compound; space group; case; theory; remark; result
rhombohedral PbSiPAs; No. 160; -; rev-vdW-DF2; -; cell volume per atom 23 Å³ per atom
tetragonal MnCo6Pt; No. 123; uniaxial [110] strain of -1%; DFT (PBEsol); doubtful; "N(E) within ~0.2 eV of EF 1.128 states/eV per atom; spin polarization near the Fermi level -53.08 %; largest local spin magnetic moment μ_spin 2.470 μ_B; ΔE vs. the undeformed cell 1.259 meV atom⁻¹; applied uniaxial stress (σ > 0 for tension) -3.849 GPa"